Task: estimate the DFT-r2SCAN result for zinc-blende-type AlN alloyed with Zr, with cation-site fractions of 12.5% Zr and 4.17% compensating vacancies (stress-free, one quasi-random Al40Zr6N48 cell) (remark: not checked against measurements).
Answer: ΔE vs. wurtzite (B4) 85.6 meV per formula unit

Task: estimate the r2SCAN+rVV10 result for (100)-(2×1) Si<sub>0.5</sub>Ge<sub>0.5</sub> with a single H on each dimer atom, after trading 0.8 H per nm² for I (1.23 nm² cell) (remark: from a provisional projection; one random arrangement of the alloy).
Answer: ⟨ICOHP⟩ of I–Ge bonds, added I bound to 1 Ge -4.86 eV and avg. I-Ge bond order from ICOBI, added I on 1 Ge 0.91

Task: estimate the r2SCAN+rVV10 with PBEsol's Born charges and ε∞ result for rutile-type TiO<sub>2</sub> with 2 Al on the Ti sublattice and 2 Cl on the O sublattice per 8-formula-unit cell (lowest arrangement found, stress-free, space group Cm, the ideal rutile cell's axes a ≤ b, single domain at 0 K and fixed strain) (remark: this method missed its lab check; the cell is polar, so this may be a frozen ferroelectric's response; undoped rutile TiO2 comes out much too soft).
Answer: smallest principal component of the static permittivity tensor 18.5, principal static dielectric constant ε<sub>2</sub> (ε<sub>1</sub> ≤ ε<sub>2</sub> ≤ ε<sub>3</sub>) 33.2 and largest principal component of the total (electronic + ionic) static dielectric tensor 42.9

Q: What does optB88-vdW//rev-vdW-DF2 give for the reaction CH3C(C)C(CH2)O* + O* → CH3C(C)C(CH)O* + OH* on Ru(0001) (remark: not checked against measurements)?
A: The ΔE<sub>r</sub> (each adsorbed species calculated separately) is 0.84 eV.

Task: estimate the DD-RSH-CAM result for Au substituting for Al in monoclinic indium aluminum nitride (InAl<sub>7</sub>N<sub>8</sub>) (Cm) (an ordered alloy, on the 4b site with 4 N neighbours at a mean 1.90 Å).
Answer: nearest-neighbor Au-N distance (charge state +2) 2.00 angstrom, displacement of Au from the lattice site in charge state +2 0.07 angstrom, nearest-neighbor Au-N distance (charge state +1) 2.13 angstrom, displacement of Au from the lattice site in charge state +1 0.06 angstrom, nearest-neighbor Au-N distance (charge state 0) 2.08 angstrom and displacement of Au from the lattice site in charge state 0 0.25 angstrom

Q: What does r2SCAN+rVV10 give for rock-salt MgO with 2 Be for Mg in 16 formula units (one quasi-random cell, (001) film at +2% biaxial strain, space group P1, pseudocubic axes a ≤ b) (remark: this method missed its lab check; r2SCAN+rVV10 missed a lab check of how strain shifts anatase's soft mode)?
A: The frequency of the soft mode polarized along a is 393 cm-1, the soft TO mode frequency for E ∥ b is 378 cm-1, the wavenumber of the soft transverse optical phonon polarised along c is 469 cm-1, the Δε<sub>soft</sub>/ε<sub>ion</sub> along a is 0.21, the soft-mode dielectric strength normalised to the sum over all polar phonons (E ∥ b) is 0.15 and the fraction of the c-axis ionic permittivity due to the soft mode is 0.15.

Q: What does r2SCAN-D4//ωB97X-D3(BJ) give for the gas-phase dissociative electron attachment e⁻ + SnMeCl2 → SnMeCl⁻ + Cl (remark: not checked against measurements)?
A: The thermodynamic energy threshold E<sub>thr</sub> at 0 K is 1.43 eV.

Q: What does RPBE//r2SCAN+rVV10 give for the reaction O-AlMe2* → O-Al(CH2)* + CH4 (hydrogen transfer between ligands; following O-H* + AlMe3 → O-AlMe2* + CH4; the grafted Al is bonded to one O and one OH of the surface) on OH-terminated α-Al<sub>2</sub>O<sub>3</sub>(0001) with a bridging-OH coverage of 15.3 per nm² (1.37 nm² cell) (remark: not checked against measurements; a lower path may exist)?
A: The ΔE‡ is 2.90 eV and the reverse barrier from the adsorbed products is 1.22 eV.

Q: What does DFT-HSE06 give for an O vacancy near the interface of amorphous Al2O3 on amorphous In3GaZn2O8 (2.6 Å into the amorphous In3GaZn2O8 from interface 1) (remark: one site in one model; the glass itself may hold the carrier; the defect moves or rebonds away from this site; a lower structure may be missing; this method missed its lab check)?
A: The Fermi level above the amorphous In<sub>3</sub>GaZn<sub>2</sub>O<sub>8</sub> VBM at which charge states +2 and 0 have equal formation energy is 2.11 eV.

Q: What does r2SCAN+rVV10 give for polar orthorhombic (Pca21) Hf<sub>0.5</sub>Zr<sub>0.5</sub>O<sub>2</sub> with Ga on 3.12% of the cation sites and F on 1.56% of the anion sites (stress-free, one quasi-random Zr16Hf15GaO63F cell)?
A: The average effective coordination number of Ga is 5.0, the mean interatomic distance from Ga to its bonded neighbors is 1.992 angstrom, the average effective coordination number of Hf is 6.7, the mean interatomic distance from Hf to its bonded neighbors is 2.132 angstrom, the average effective coordination number of Zr is 6.7 and the mean interatomic distance from Zr to its bonded neighbors is 2.142 angstrom.

Q: What does transition-state theory on optB88-vdW//r2SCAN+rVV10 give for the reaction [C5H7O2]* + Mo(NtBu)2(NMe2)2 → NMe2* + [C5H7O2]Mo(NtBu)2(NMe2) (Mo(NtBu)2(NMe2)2 = bis(tert-butylimido)bis(dimethylamido)molybdenum) at a full inhibitor layer of acetylacetone (enol) (bound by Hacac + NH2* → C5H7O2* + NH3; 3.4 per nm²) on amorphous Si3N4 with 4.3 NH2 and 4.3 NH per nm² (1.16 nm² cell, gas at 10 Pa) (remark: not checked against measurements; from a constrained structure, not a true saddle; its edge-sharing tetrahedra may be unusually reactive; one patch of a glass that a learned potential made; the slab has a lower form; with estimated vibrations)?
A: The log10 of the probability of reaction per gas-surface collision at 250 °C is -53.2.

Task: estimate the PBE0-D3(BJ) on r2SCAN+rVV10 geometries result for one HF molecule in low-density SiO<sub>2</sub> glass (remark: not checked against measurements; the glass is a bond-switching model; in some cells one of the path's saddles is unconfirmed, so the barrier may be too low, or a lower path may be missing).
Answer: gas permeation barrier, taken as the maximum insertion energy along the easiest path through the glass with respect to the free gas (median of 5 supercells) -0.17 eV and median diffusion activation energy E<sub>D</sub> (5 cells, maximum along the most favourable pathway through the glass, measured from the most stable site) 0.24 eV

Task: estimate the PBEsol (partly with r2SCAN force constants) + T-matrix and Boltzmann transport result for a substitutional Er dopant in c-silicon (charge -1, Er relaxed off the site, no free-carrier scattering, 1e20 defects/cm³) (remark: the same calculation in r2SCAN missed its lab check on dopants that give free carriers; from a small supercell, whose images affect the defect strongly; rough, as it relaxed to another structure than r2SCAN's; that move may be an artifact of one k-point; rough, as its distortion may be an artifact of one k-point).
Answer: κ<sub>lat</sub>(200 K) 39.2 W/m·K, κ<sub>lat</sub>(400 K) 25.9 W/m·K and κ<sub>lat</sub>(600 K) 20.1 W/m·K

Q: What does scalar-relativistic r2SCAN give for the Rh–Re pair (neutral atoms, isolated) (lowest electronic state found)?
A: The energy of the second-lowest electron configuration found relative to the lowest at r = 0.4 Å is 0.90 eV, the energy of the second-lowest electron configuration found relative to the lowest at r = 0.45 Å is 0.25 eV, the energy of the second-lowest electron configuration found relative to the lowest at r = 0.5 Å is 0.61 eV, the energy of the second-lowest electron configuration found relative to the lowest at r = 0.6 Å is 0.68 eV, the energy of the second-lowest electron configuration found relative to the lowest at r = 0.8 Å is 0.10 eV and the energy of the second-lowest electron configuration found relative to the lowest at r = 0.9 Å is 0.37 eV.

Q: What does r2SCAN+rVV10 give for a Ge dangling bond (backed by two Ge and one O) near the interface of Al2O3 on Ge(001) (0.3 Å into the Ge from interface 2, the lower (001) face of Ge against Al2O3, total charge 0, reaction: Ge• + H2 → Ge-H + H) (remark: one path at one site in one model; the released atom ends up bonded, not free; an end point may not be fully relaxed; more than one step, with one saddle converged; not checked against measurements)?
A: The transition-state energy relative to the isolated neutral dangling bond and gas-phase H<sub>2</sub> is 1.12 eV.

Task: estimate the rev-vdW-DF2 result for Zn(C<sub>2</sub>H<sub>5</sub>)<sub>2</sub> adsorbed on Mo(110) already carrying 10.7 F adatoms per square nanometre (1.12 nm² cell) (remark: this method missed its lab check on clean surfaces; the layer rearranges into a higher form than its reference, and a lower one may exist; an adsorbed state may be short-lived; it may split as it lands; the layer has a lower arrangement that the search missed).
Answer: coverage-induced change in adsorption energy from the clean surface (positive if weaker) 0.26 eV

Q: What does r2SCAN+rVV10 give for the P21/c monoclinic phase of HfO<sub>2</sub> with Si dopants occupying 9.38% of cation sites (stress-free, one quasi-random Hf29Si3O64 cell) (remark: not checked against measurements; the polar phase is strongly distorted; the monoclinic phase is strongly distorted)?
A: The energy relative to the polar orthorhombic Pca2_1 phase is -34.7 meV per formula unit.

Task: estimate the DFT-r2SCAN result for hexagonal GaN (P63mc) with Sn substituting for 2.78% of the Ga atoms (1.2×10²¹ cm⁻³) (periodic array of neutral dopants, at the undoped r2SCAN lattice, no spin-orbit coupling) (remark: the same calculation in HSE06 missed its lab check).
Answer: m<sub>opt</sub>,∥c (undoped host, RBA, matched electron concentration) 0.429 m_0 and rigid-band optical mass m*<sub>opt</sub> perpendicular to c of the undoped crystal at matched electron density 0.482 m_0

Q: What does r2SCAN+rVV10 give for tetragonal (P42/nmc) ZrO<sub>2</sub> doped with 6.25 at.% Ce (cation basis) (clamped to the polar phase's (001) plane at 0% biaxial strain, in its own lowest orientation, one quasi-random Zr30Ce2O64 cell)?
A: The Z*(Ce), mean is 5.42 e, the Z*(Zr), mean is 5.46 e and the Z*(O), mean is -2.73 e.

Q: What does DFT-HSE06 give for an O atom (bonded to 2 Si at 1.59 Å with an angle of 166°; 6.0 Å into the amorphous SiO2 from the interface) in a stack of SiO2 on relaxed Si0.5Ge0.5(001) (remark: one small model of the interface; the alloy is an ordered stand-in)?
A: The ground-state intrinsic atomic orbital (IAO) charge on the oxygen atom is -0.93 e.

Task: estimate the DFT-HSE06 result for Ge substituting for In in zincblende indium(III) phosphide (charge +1).
Answer: shortest Ge–P distance around Ge (×4) 2.39 angstrom and Ge–P bond-stretching force constant (4 nearest P neighbours) 5.7 eV/Å²

Task: estimate the B3LYP-D4/C-PCM with no outer waters result for [Rh(OH)<sub>3</sub>(H<sub>2</sub>O)<sub>3</sub>] dissolved in water (octahedral, singlet).
Answer: harmonic wavenumber of the highest-frequency mode 3797 cm-1

Q: What does RPBE on rescaled r2SCAN geometries give for cleavage through a sheet of As on Rh sites in the (111) plane of Rh (Fm-3m) (4.0 As per nm² or 1 per 4 primitive cells of the plane, neutral cell, cut between atomic planes 2.19 Å apart) (remark: not checked against measurements)?
A: The relaxed work of separation W<sub>sep</sub> (both surfaces combined) is 2.90 J/m2.

Task: estimate the DFT-r2SCAN result for oxygen vacancy with incorporated hydrogen near the interface between amorphous HfO<sub>2</sub> and the amorphous InGaZn<sub>4</sub>O<sub>7</sub> beneath it (0.2 Å into the amorphous HfO2 from interface 1) (remark: one site in one model; shallow levels aren't counted; the passivant doesn't stay bonded at the defect; includes a wider rearrangement of the stack).
Answer: stable charge state q for any E<sub>F</sub> in the a-InGaZn<sub>4</sub>O<sub>7</sub> gap 3 e

Q: What does DFT-r2SCAN give for O-site vacancy in 2:1 In:Zn amorphous oxide (cation atomic ratio) (168-atom sample no. 4) (remark: a learned potential made the glass; not checked against measurements)?
A: The ⟨E⟩ over all locally relaxed O sites minus E of the most stable configuration found, charge state +2 is 1.41 eV and the standard deviation of the energy over all oxygen sites, charge +2, each only locally relaxed is 0.57 eV.

Task: estimate the B3LYP-D4/C-PCM result for the acidic hydrolysis of Si(OCH<sub>3</sub>)<sub>2</sub>(CH<sub>2</sub>CH<sub>2</sub>CH<sub>3</sub>)-OCH<sub>3</sub> at the Si-O bond by H<sub>3</sub>O⁺ in aqueous solution (3 further explicit waters, etchant at 1 mol/L, associative path) (remark: this method missed its lab check; probably too high, as the hydronium must stay beside the bond).
Answer: increase in Gibbs energy at 25 °C across the pair of points setting the barrier in ωB97M-V 85.7 kJ/mol

Q: What does HSE06 on r2SCAN geometries give for the intrinsic stacking fault (ISF) on (111) in cubic cadmium selenide (F-43m) (repeated every 50 Å)?
A: The theoretical bandgap of the fault-free crystal is 1.486 eV.

Q: What does PBEsol on HSE06 geometries give for interstitial N in 4H-silicon carbide (4H polytype, charge +2, spin 1/2, about Cs symmetry, nucleus: Si with 4 C at 1.84 to 1.90 Å, 2.65 Å from the atom with the most spin)?
A: The spin density integrated over the atom's Voronoi cell is 0.056 electrons.

Task: estimate the one-shot HSE06 on r2SCAN+rVV10 orbitals and geometries result for a freestanding (110)-oriented monoclinic ZrO<sub>2</sub> (P21/c) thin film with a thickness of 8 cation layers (with 1 NH3 taken up on each face per 39 Å² cell) (remark: this method missed its lab check; sensitive to the arrangement of H; the k-mesh can miss a band edge).
Answer: IE from the bulk valence band edge (two-face mean) 5.61 eV

Q: What does BEEF-vdW on rev-vdW-DF2 geometries give for an ordered monolayer of the sulfonic acid C6H6O3S (R-SO3H → RSO3* + H*, R = phenyl, H* on a surface anion) on bare monoclinic HfO2(-111) (2.29 molecules per nm², 1 per cell) (remark: this kind of calculation missed its lab check; such changes were mostly too negative)?
A: The change in work function after coating, taken as the vacuum-level step with band bending neglected is -0.38 eV.

Task: estimate the RPBE//rev-vdW-DF2 result for Ti(NH<sub>2</sub>)(HI)I<sub>2</sub>* → Ti(NH<sub>2</sub>)I<sub>2</sub>* + HI* on N/Ti-terminated TiN(100) (remark: a bond is so stretched that an adsorbate may be little more than its pieces; the path may not begin at the reactant's pose).
Answer: activation energy from the adsorbed reactant 0.16 eV

Task: estimate the HSE06 (partly with r2SCAN force constants) + T-matrix and Boltzmann transport result for Hf substituting for Ga in beta-gallia (octahedral Ga site, charge +1, no free-carrier scattering, 1e20 defects/cm³) (remark: the same calculation in r2SCAN missed its lab check on dopants that give free carriers; the defect's scattering is probably a little low).
Answer: mean phonon relaxation rate due to defect scattering at 1.5 THz 2.8 ns⁻¹, mean phonon relaxation rate due to defect scattering at 2 THz 22 ns⁻¹, mean phonon relaxation rate due to defect scattering at 3 THz 98 ns⁻¹, mean phonon relaxation rate due to defect scattering at 4 THz 80 ns⁻¹ and mean phonon relaxation rate due to defect scattering at 6 THz 45 ns⁻¹